optB88-vdW//rev-vdW-DF2 gives loss of a C atom from CH3C* to the Al-terminated Al3Ta(110) surface, leaving CH3* + C* (remark: not checked against measurements) a ΔE of reaction with adsorbates at infinite separation of 0.80 eV. RPBE//rev-vdW-DF2 gives the reaction Rh(PF3)* → Rh* + PF3* on Rh(111) precovered with 3.0 PF3 per nm² (1.01 nm² cell) (remark: this method puts whole depositions too far uphill) a ΔE of reaction with adsorbates at infinite separation of 0.00 eV.